Crystal & Space group & Case & Functional & Result \\
\hline
Hf$_5$GaSn$_3$ & No. 193 & -1% [1$\bar{1}$00] uniaxial strain & PBEsol & mean transverse strain 0.244 % \\
AuAgSn$_3$ & No. 5 & shear strain of +1.2% between the [001] and [010] directions & r²SCAN+rVV10 & density of states within about 0.2 eV of the Fermi level 0.351 states/eV per atom \\